Q: What does r²SCAN+rVV10 give for a surface Ru atom (bonded to 6 Al and 4 Ru, and to F of the adsorbate; level with the adsorbate-free surface's top heavy atom; one of 2 alike) beside reacted MoF6 (split into F5Mo (on Al and Ru) and F (on Al and Ru)) on clean RuAl(110) (adsorption density 1.00 nm⁻²) (remark: other products may be lower)?
A: The Ru-Al bond length (min) is 2.49 Å, the distance from Ru to its farthest bonded Al neighbor is 2.80 Å, the minimum bond distance r_min(Ru–Ru) is 2.79 Å, the maximum bond distance r_max(Ru–Ru) is 3.09 Å and the surface–adsorbate Ru–F bond length is 2.41 Å.